{"compound": "M-phase (P21/c) Hf0.5Zr0.5O2 (-111) film with 6 layers of metal ions and vacuum on both sides", "system": "alternating Hf and Zr layers, bare, 2 Lu and 1 V_O per 44 Å² cell with Lu substituted for Hf, dopants in the outermost cation layer", "method": "r2SCAN on r2SCAN+rVV10 geometries", "remark": "the same calculation in r2SCAN+rVV10 missed its lab check", "Lu segregation energy relative to the film center, negative when favorable [eV per Lu]": -0.830}